| Crystal | System | Method | Remark | Stable charge with the Fermi level at the VBM of amorphous InGaZnO4 [e] | Stable charge with the Fermi level at the CBM of amorphous InGaZnO4 [e] |
|---|---|---|---|---|---|
| N_O-H complex near the a-Al2O3/a-InGaZnO4 interface | d_int = 0.2 Å (in a-InGaZnO4, from interface #1) | r2SCAN | one site in one model; shallow levels aren't counted; the passivant doesn't stay bonded at the defect; includes a wider rearrangement of the stack; a more oxidized form may be more stable; its depth differs with its charge | 6 | 0.00 |
| N on O's site near the interface of amorphous SiO2 on amorphous InGaZnO4 | 0.3 Å into the amorphous SiO2 from interface 1, at a site bonded to 1 In + 1 Si + 1 Zn | HSE06 | one site in one model; shallow levels aren't counted; includes a wider rearrangement of the stack; a more oxidized form may be more stable; its depth differs with its charge | 5 | -1 |